Calculated properties

amorphous Al2O3 on amorphous InGaZnO4, Zn atom (bonded to 4 O at 1.96 to 2.02 Å; 2.5 Å from the defect's centre; 3.9 Å into the amorphous InGaZnO4 from the interface) at an O vacancy with added H (charge +3; 1.6 Å into the amorphous InGaZnO4 from the interface) in a stack
functional: hybrid DFT (HSE06)
remark: one small model of the interface; includes a wider rearrangement of the stack; an unsure alignment; atoms move off their sites; the passivant doesn't stay bonded at the defect
q_IAO(Zn) in the ground state: 1.52 e